Calculated properties

We ran r²SCAN on CaMnRuAs₂ (space group I4̄m2) and found that its largest spin moment within a sphere is 3.43 μB.
When Fe₂Rh (space group Cmmm) is calculated with r²SCAN, the permittivity at 633 nm (ε1) is 2.7 and the permittivity at 633 nm (ε2) is 25.
When PtAgBi (space group F4̄3m) is calculated with r²SCAN, the mean Bader basin volume (Pt) is 23.0 Å³, the mean Bader basin volume (Ag) is 20.1 Å³ and the mean Bader basin volume (Bi) is 24.7 Å³.
We ran r²SCAN on Mg2AuZn (space group P21/m) and found that its interband ε2 (3 eV) is 8.5 and its interband ε2 (5 eV) is 2.7.
When NiPd₄Pt₃ (space group I4/mmm) is calculated with r²SCAN, the states at the Fermi level is 1.12 per eV per atom.
We ran r²SCAN on Zr₅Mn₄Pt (space group P4/mmm) and found that its resistivity times mean free path along worst axis is 61.4 ×10⁻¹⁶ Ω m².
When La2ZnPdO6 (space group P21/c) is calculated with r²SCAN, the electrons per atom (filled shells, La 5d) is 1.1, the band centre from the valence band top (filled shells, La 5d) is -2.81 eV, the electrons per atom (filled shells, La 4f) is 0.2, the band centre from the valence band top (filled shells, La 4f) is -1.87 eV, the electrons per atom (filled shells, Zn 3d) is 9.9 and the band centre from the valence band top (filled shells, Zn 3d) is -4.86 eV.
When BGO (Bi₄Ge₃O₁₂) (space group I4̄3d) is calculated with r²SCAN, the gap slope with pressure is 21.6 meV/GPa, the calculated gap slope with log volume is -1.24 eV, the calculated least direct gap slope with log volume is -1.13 eV and the hydrostatic bulk modulus is 57.4 GPa.